| Formula | Symmetry | System | Theory | Remark | Result | experiment |
|---|---|---|---|---|---|---|
| WGeSi | I4mm | - | DFT-PBEsol | - | density of states within about 0.4 eV of the Fermi level 0.213 states/eV per atom | - |
| TaTiP₂ | P4/mmm | - | DFT (LDA) | - | density of states within about 0.4 eV of the Fermi level 0.609 states/eV per atom | - |
| NbWSe₄ | P6̄m2 | Cr atom occupying a Nb lattice site (Cr_Nb), 1/4 substitution | rVV10 | - | density of states within about 0.4 eV of the Fermi level 0.304 states/eV per atom; spin polarisation near the Fermi level -32.31 %; net spin moment of the cell 2.34 μB; largest spin moment on one atom 1.866 μB | - |
| Au₃In₂Ga₄ | P3̄m1 | Zn atom occupying a Ga lattice site (Zn_Ga) (10-fold site), 6.25% Zn substitution | DFT-PBE | - | density of states within about 0.4 eV of the Fermi level 0.327 states/eV per atom | - |
| ThP | Pm-3m | - | DFT (r2SCAN) | - | density of states within about 0.4 eV of the Fermi level 0.660 states/eV per atom; shear modulus (Hill average) 39.73 GPa; Young's modulus (Hill average) 106.3 GPa; elastic constant C11 197.0 GPa; elastic constant C12 65.86 GPa; elastic constant C44 28.07 GPa | - |
| Fe₂As | P6̄2m | - | revPBE | - | density of states within about 0.4 eV of the Fermi level 0.994 states/eV per atom; spin polarisation near the Fermi level -63.00 %; largest spin moment on one atom 2.320 μB | Fe2As (Cu2Sb type, P4/nmm): ordered moment = 2.05 μB (for Fe, site M(II)) |
| InTe | I4/mmm | P substituting for Te, under +1% of biaxial strain in the (001) plane, 12.5% P | DFT-PBE | - | density of states within about 0.4 eV of the Fermi level 0.355 states/eV per atom | - |
| CoAl | P3̄m1 | Sn atom occupying an Al lattice site (Sn_Al) (next to 9 Al and 3 Co), 8.33% Sn substitution | DFT-PBEsol | - | density of states within about 0.4 eV of the Fermi level 0.868 states/eV per atom; spin polarisation near the Fermi level -49.03 %; net spin moment of the cell 16.82 μB; largest spin moment on one atom 1.774 μB | - |
| NbMoAl₁₀ | R3̄ | Sn atom occupying an Al lattice site (Sn_Al) (next to 9 Al and 3 Mo), 1/40 substitution | rev-vdW-DF2 | - | density of states within about 0.4 eV of the Fermi level 0.236 states/eV per atom | - |
| TaNbSSe₃ | P3m1 | - | DFT (LDA) | doubtful | density of states within about 0.4 eV of the Fermi level 0.670 states/eV per atom | - |
| Hf₂Ti₃CN₄ | R3m | neutral Ti on the Hf site (Ti_Hf) (next to 3 C and 3 N), 40-atom host supercell | DFT-PBE | - | density of states within about 0.4 eV of the Fermi level 0.362 states/eV per atom | - |
| Mg₅Ge | R32 | - | DFT-PBE | doubtful | density of states within about 0.4 eV of the Fermi level 0.468 states/eV per atom | - |
| HfNbS₄ | P3̄m1 | neutral Nb vacancy (V_Nb), 24-atom host supercell | DFT (r2SCAN) | - | density of states within about 0.4 eV of the Fermi level 0.216 states/eV per atom | - |
| SrCa₄La₃ | Im3̄m | - | DFT-PBE | - | density of states within about 0.4 eV of the Fermi level 1.425 states/eV per atom; shear modulus (Hill average) 14.14 GPa; Young's modulus (Hill average) 35.45 GPa; energy of mixing from SrCa and CaLa in the Pm-3m structure 12.98 meV/atom | - |
| NbMo2CN2 | P3m1 | neutral H interstitial, 24-atom cell | DFT (r2SCAN) | - | density of states within about 0.4 eV of the Fermi level 0.320 states/eV per atom | - |
| Th₃Au₄ | R3̄ | neutral Au vacancy (V_Au) (site 3 of 3), 28-atom host supercell | DFT-PBEsol | - | density of states within about 0.4 eV of the Fermi level 1.003 states/eV per atom | - |
| CsOs₂O₆ | I4₁/amd | neutral Os self-interstitial (Osᵢ), 36-atom host supercell | DFT (r2SCAN) | doubtful: the average over energy may be far from the value at the Fermi level itself, and can even change the other way | density of states within about 0.4 eV of the Fermi level 0.480 states/eV per atom | - |
| HfTi₃N₂ | Amm2 | O atom occupying a N lattice site (O_N) (next to 1 Hf and 5 Ti), 1/8 substitution | DFT (r2SCAN) | - | density of states within about 0.4 eV of the Fermi level 0.462 states/eV per atom | - |
| Mo₃ReS₈ | Pmm2 | Se atom occupying a S lattice site (Se_S) (site 1 of 4), 1/16 substitution | DFT-PBE | - | density of states within about 0.4 eV of the Fermi level 0.205 states/eV per atom | - |
| Pt₃PdGe₂Si₂ | Pm | - | DFT-PBE | - | density of states within about 0.4 eV of the Fermi level 0.274 states/eV per atom | - |
| HfMo2 | Fd-3m | Sc substituting for Hf, 12.5% Sc | DFT-PBEsol | - | density of states within about 0.4 eV of the Fermi level 0.618 states/eV per atom | - |
| Cu₂ZnPbS₄ | I4̄ | neutral Zn vacancy (V_Zn), 32-atom host supercell | DFT-PBEsol | - | density of states within about 0.4 eV of the Fermi level 0.392 states/eV per atom | - |
| Pt₆TiSi₂ | P3 | As atom occupying a Si lattice site (As_Si) (site 1 of 2), 1/6 substitution | DFT-PBEsol | - | density of states within about 0.4 eV of the Fermi level 0.282 states/eV per atom | - |
| HfZrNi₂Al₂ | P6̄2m | - | DFT-PBEsol | - | density of states within about 0.4 eV of the Fermi level 0.539 states/eV per atom | - |